Simulation summary

According to rev-vdW-DF2, CH2NH adsorbed on Al/Co-terminated CoAl(110) has a shortest interfacial C–Co bond, adsorbate C to surface Co of 2.04 angstrom, a shortest interfacial C–Al bond, adsorbate C to surface Al of 2.47 angstrom, a shortest interfacial H–Co bond, adsorbate H to surface Co of 1.64 angstrom, a shortest interfacial N–Al bond, adsorbate N to surface Al of 1.95 angstrom, a shortest interfacial N–Co bond, adsorbate N to surface Co of 1.98 angstrom and a longest intra-adsorbate C-H bond length of 1.22 angstrom.
According to RPBE, CH₂ adsorbed on the clean Co(0001) surface (undissociated, 1.19 molecules/nm²) has a closest bonding distance of adsorbate C to surface Co of 1.97 angstrom.
According to rev-vdW-DF2, CO adsorbate on a clean CoSi₂(111) substrate ending in a Si/Co/Si trilayer (undissociated, 0.91 molecules/nm²) has a closest bonding distance of adsorbate C to surface Co of 1.75 angstrom.
At the rev-vdW-DF2 level, Hacac adsorbed on Co/Si-terminated CoSi(100) (Hacac: acetylacetone (enol)) shows a shortest interfacial C–Co bond, adsorbate C to surface Co of 2.06 angstrom, a shortest interfacial O–Si bond, adsorbate O to surface Si of 1.75 angstrom, a longest intra-adsorbate C-C bond length of 1.50 angstrom and a longest intra-adsorbate C-O bond length of 1.44 angstrom.